Calculated properties

Within harmonic transition-state theory on RPBE//rev-vdW-DF2, C2H5* → C2H4* + H* on N/Ti-terminated TiN(100) is found to have a log10(k_f/s⁻¹) at 200 °C of 0.4, a log10(k_f/s⁻¹) at 300 °C of 2.7, a log10(k_f/s⁻¹) at 400 °C of 4.3 and a log10 of the reverse rate coefficient in s⁻¹ per surface site at 300 °C, for unit coverages of the reacting species of 9.7.
Within harmonic transition-state theory on r2SCAN+rVV10//rev-vdW-DF2, the reaction Ta(CH3C(CH2)(CH3)N)* → Ta* + CH3C(CH2)(CH3)N* on N-terminated ε-TaN(10-11) (remark: the same calculation in rev-vdW-DF2 missed its lab check on barriers) is found to have a log10(k_f/s⁻¹) at 200 °C of 0.4, a log10(k_f/s⁻¹) at 300 °C of 2.6, a log10(k_f/s⁻¹) at 400 °C of 4.1 and a log10 of the reverse rate coefficient in s⁻¹ per surface site at 300 °C, for unit coverages of the reacting species of 9.9.
the reaction cyclo[CH2CH2CH2CH2CH2CH2CH2CH2]* → cyclo[CH2CH2CH2CH2CH2CH2CH2CH]* + H* on Rh(211) was studied in harmonic transition-state theory on rev-vdW-DF2 (remark: this method missed its lab check on barriers), where its log10(k_f/s⁻¹) at 200 °C equals 9.1, its log10(k_f/s⁻¹) at 300 °C equals 9.7, its log10(k_f/s⁻¹) at 400 °C equals 10.2, its log10 of the reverse rate coefficient in s⁻¹ per surface site at 300 °C, for unit coverages of the reacting species equals 7.1 and its base-10 logarithm of the reactive sticking coefficient at 300 °C equals 0.0.
the surface reaction SiH4(ads) + Cl(ads) → SiH3(ads) + HCl(ads) on Ni/Si-terminated NiSi(111) was studied in harmonic transition-state theory on rev-vdW-DF2 (remark: this method missed its lab check on barriers; DFT didn't follow the whole path), where its log₁₀(k_1/s⁻¹), forward step, per site with θ = 1 for each adsorbed reactant, T = 200 °C equals -1.8, its log₁₀(k_1/s⁻¹), forward step, per site with θ = 1 for each adsorbed reactant, T = 300 °C equals 0.4, its log₁₀(k_1/s⁻¹), forward step, per site with θ = 1 for each adsorbed reactant, T = 400 °C equals 2.0 and its log10 of the reverse rate coefficient in s⁻¹ per surface site at 300 °C, for unit coverages of the reacting species equals 6.3.
Within harmonic transition-state theory on rev-vdW-DF2, the surface reaction SiClN(CH3)2(ad) → N(CH3)2(ad) + SiCl(ad) on Si-terminated TiSi2(021) (C49 phase, axis order a < c < b) (remark: this method missed its lab check on barriers) is found to have a log10(k_f/s⁻¹) at 200 °C of 10.6, a log10(k_f/s⁻¹) at 300 °C of 11.1, a log10(k_f/s⁻¹) at 400 °C of 11.4 and a log10 of the reverse rate coefficient in s⁻¹ per surface site at 300 °C, for unit coverages of the reacting species of 7.3.
F–H bond cleavage in adsorbed HF on W(110), leaving F* and H* was studied in harmonic transition-state theory on r2SCAN+rVV10//rev-vdW-DF2 (remark: the same calculation in rev-vdW-DF2 missed its lab check on barriers), where its log10(k_f/s⁻¹) at 200 °C equals 12.3, its log10(k_f/s⁻¹) at 300 °C equals 12.3, its log10(k_f/s⁻¹) at 400 °C equals 12.2, its log10 of the reverse rate coefficient in s⁻¹ per surface site at 300 °C, for unit coverages of the reacting species equals -2.8 and its base-10 logarithm of the reactive sticking coefficient at 300 °C equals 0.0.
Within harmonic transition-state theory on optB88-vdW//rev-vdW-DF2, the elementary step Ru(acac)(CO)* → Ru(CO)* + acac* over Ru(10-15) (acac: acetylacetonate) (remark: the same calculation in rev-vdW-DF2 missed its lab check on barriers; the barrier may be too low, as DFT didn't follow the whole path) is found to have a log10(k_f/s⁻¹) at 200 °C of 7.4, a log10(k_f/s⁻¹) at 300 °C of 8.3, a log10(k_f/s⁻¹) at 400 °C of 8.9 and a log10 of the reverse rate coefficient in s⁻¹ per surface site at 300 °C, for unit coverages of the reacting species of 7.2.
Within harmonic transition-state theory on optB88-vdW//rev-vdW-DF2, the reaction RuCl* → Ru* + Cl* on Al-terminated RuAl(100) precovered with 5.6 CH3 per nm² (1.07 nm² cell) (remark: the same calculation in rev-vdW-DF2 missed its lab check on clean surfaces' barriers) is found to have a log10(k_f/s⁻¹) at 200 °C of 12.0, a log10(k_f/s⁻¹) at 300 °C of 12.1, a log10(k_f/s⁻¹) at 400 °C of 12.2 and a log10 of the reverse rate coefficient in s⁻¹ per surface site at 300 °C, for unit coverages of the reacting species of 10.0.
CH3CHCH* → CH2CHCH* + H* on Al/Co-terminated CoAl(110) was studied in harmonic transition-state theory on r2SCAN+rVV10//rev-vdW-DF2 (remark: the same calculation in rev-vdW-DF2 missed its lab check on barriers; the energy of spin polarization is rev-vdW-DF2's; the slab's lower magnetic state isn't used), where its log10(k_f/s⁻¹) at 200 °C equals 3.8, its log10(k_f/s⁻¹) at 300 °C equals 5.3, its log10(k_f/s⁻¹) at 400 °C equals 6.4 and its log10 of the reverse rate coefficient in s⁻¹ per surface site at 300 °C, for unit coverages of the reacting species equals 3.0.
Within harmonic transition-state theory on rev-vdW-DF2, the reaction Ni(EtCp)2* → Ni(cyclo[C(CHCH3)CHCHCHCH])(EtCp)* + H* on Al/Ni-terminated NiAl(110) (remark: this method missed its lab check on barriers) is found to have a log10(k_f/s⁻¹) at 200 °C of 4.8, a log10(k_f/s⁻¹) at 300 °C of 6.1, a log10(k_f/s⁻¹) at 400 °C of 7.0, a log10 of the reverse rate coefficient in s⁻¹ per surface site at 300 °C, for unit coverages of the reacting species of 3.1 and a base-10 logarithm of the reactive sticking coefficient at 300 °C of -4.2.
*CHCHC → *CCHC + *H over Ni(111) was studied in harmonic transition-state theory on RPBE//rev-vdW-DF2, where its log10(k_f/s⁻¹) at 200 °C equals 5.0, its log10(k_f/s⁻¹) at 300 °C equals 6.5, its log10(k_f/s⁻¹) at 400 °C equals 7.5 and its log10 of the reverse rate coefficient in s⁻¹ per surface site at 300 °C, for unit coverages of the reacting species equals 7.7.
the dissociation step *Mo(CO)6 → *Mo(CO)5 + *CO on the (111) facet of Mo was studied in harmonic transition-state theory on RPBE//rev-vdW-DF2, where its log10(k_f/s⁻¹) at 200 °C equals 12.7, its log10(k_f/s⁻¹) at 300 °C equals 12.7, its log10(k_f/s⁻¹) at 400 °C equals 12.7, its log10 of the reverse rate coefficient in s⁻¹ per surface site at 300 °C, for unit coverages of the reacting species equals 6.5 and its base-10 logarithm of the reactive sticking coefficient at 300 °C equals 0.0.
the reaction NO* → N* + O* on Si-terminated ZrSi2(021) (axes c < a < b) was studied in harmonic transition-state theory on optB88-vdW//rev-vdW-DF2 (remark: the same calculation in rev-vdW-DF2 missed its lab check on barriers; the surface itself rearranges; no saddle was found on the path), where its log10(k_f/s⁻¹) at 200 °C equals 10.7, its log10(k_f/s⁻¹) at 300 °C equals 11.2 and its log10(k_f/s⁻¹) at 400 °C equals 11.5.
Within harmonic transition-state theory on rev-vdW-DF2, *SiCH3 → *CH3 + *Si over Ir(111) (remark: this method missed its lab check on barriers) is found to have a log10(k_f/s⁻¹) at 200 °C of -2.6, a log10(k_f/s⁻¹) at 300 °C of 0.0, a log10(k_f/s⁻¹) at 400 °C of 1.9 and a log10 of the reverse rate coefficient in s⁻¹ per surface site at 300 °C, for unit coverages of the reacting species of 6.2.
Within harmonic transition-state theory on RPBE//rev-vdW-DF2, Al(CH3CH(CH2)CH3)2(ad) + ScI3(ad) → Al(CH3CH(CH2)CH3)2I(ad) + ScI2(ad) on Al3Sc(111) (Al/Sc-terminated) (remark: close to its periodic image, so may depend on the cell's size) is found to have a log₁₀(k_1/s⁻¹), forward step, per site with θ = 1 for each adsorbed reactant, T = 200 °C of -3.9, a log₁₀(k_1/s⁻¹), forward step, per site with θ = 1 for each adsorbed reactant, T = 300 °C of -1.0 and a log₁₀(k_1/s⁻¹), forward step, per site with θ = 1 for each adsorbed reactant, T = 400 °C of 1.0.
Within harmonic transition-state theory on rev-vdW-DF2, the reaction AlH(CH3)2Cl* + Ti(CH3)Cl2* → Al(CH3)2Cl* + TiH(CH3)Cl2* on Al-terminated Al3Ti(110) (remark: this method missed its lab check on barriers; the program warned about an electronic state; only an estimate, as no saddle converged) is found to have a log₁₀(k_1/s⁻¹), forward step, per site with θ = 1 for each adsorbed reactant, T = 200 °C of 1.9, a log₁₀(k_1/s⁻¹), forward step, per site with θ = 1 for each adsorbed reactant, T = 300 °C of 3.7 and a log₁₀(k_1/s⁻¹), forward step, per site with θ = 1 for each adsorbed reactant, T = 400 °C of 5.0.